1. cubic TlHg (110) surface in Pm-3m, cubic, 5.3 Å film: r²SCAN+SOC density of states within about 0.2 eV of the Fermi energy 0.595 states/eV per atom
2. Mg2Au2Ag in P4/mbm, (101) surface, 11.9 Å film: PBEsol+D3(BJ) density of states within about 0.2 eV of the Fermi energy 0.326 states/eV per atom